h-BN [P63/mmc], N on B's site next to N on B's site, at the measured lattice, charge -1, spin 1/2, about C1 symmetry, nucleus: B with 3 N at 1.45 to 1.48 Å, 2.49 Å from the atom with the most spin
functional: r2SCAN on HSE06 geometries
remark: a lower, rearranged state exists
quadrupole coupling eQVzz/h of ¹¹B: 3.35 MHz
net spin on the atom (in its Voronoi cell): 0.040 electrons